[SevenNet-0+D3(BJ) (machine-learned potential)] Sb4 Se1 Te5 (space group R3m), P_Se defect, on 1 of 4 sublattice sites: substitution energy = 0.86 eV
[DFT (r2SCAN)] B2 Rh5 Sc2 Zn1 (space group P4/mbm), Se_B defect, on 1 of 8 sublattice sites: substitution energy = 1.79 eV
[hybrid DFT (HSE06)] In3GaSe3S, Zn substituting for Ga in a sheet, 1 in 4 (remark: doubtful: it includes the strain energy of another functional's geometry): substitution energy = 0.81 eV
[SevenNet-l3i5 (machine-learned potential)] cinnabar (HgS) (space group P3221), Se substituting for Hg, 1 in 12 (remark: doubtful: it includes the strain energy of another functional's geometry): substitution energy = 0.99 eV
[DFT-PBEsol] P3 Sc4 Te1 (space group P63/mmc), N_P defect (site 1 of 2), on 1 of 18 sublattice sites: substitution energy = 0.60 eV
[r²SCAN+rVV10] Ru3 Sn7 (space group Im-3m), Fe_Sn defect (7-fold site), on 1 of 28 sublattice sites: substitution energy = 1.49 eV
[MACE-MPA-0 (machine-learned potential)] cinnabar-type mercury oxide, Ti_Hg defect, on 1 of 12 sublattice sites (remark: doubtful: it includes the strain energy of another functional's geometry): substitution energy = -6.33 eV
[DFT (LDA)] Hf1 P2 Sb2 Zr3 (space group P3m1), Br_P defect (next to 3 Hf and 3 Zr), on 1 of 8 sublattice sites (remark: doubtful: it includes the strain energy of another functional's geometry): substitution energy = 2.24 eV
[DFT-PBEsol] InSeS (space group P21/c), Ga substituting for In, 1 in 8: substitution energy = -0.07 eV
[vdW-DF3-opt2] stannite-type CZGSe, Na_Cu defect, on 1 of 8 sublattice sites (remark: doubtful: it includes the strain energy of another functional's geometry): substitution energy = -0.86 eV
[DFT (r2SCAN)] Au2 Ge3 Sr2 (space group P21/m), Zn_Ge defect (9-fold site), on 1 of 12 sublattice sites: substitution energy = 0.04 eV
[PET-OMat-S (machine-learned potential)] Al1 C1 Ti3 (space group C2/m), Sb_Ti defect, on 1 of 21 sublattice sites: substitution energy = 3.76 eV